DFT results

α-cristobalite SiO2(101) surface with 4.9 F atoms per nm², one impact of a neutral 25 eV Ar atom, normal incidence, b(F) = 0.67 Å and b(Si) = 1.21 Å, with F 0.9 Å above and Si 0.6 Å below the top, T_s = 0 K, taken at maximum projectile force by r2SCAN molecular dynamics (remark: one trajectory, not a mean) => force on the projectile 28.1 eV/Å, distance from the projectile to the nearest F atom 1.59 Å, depth of the projectile (below the host's highest atom, negative above it) -2.08 Å, kinetic energy of the projectile 12.84 eV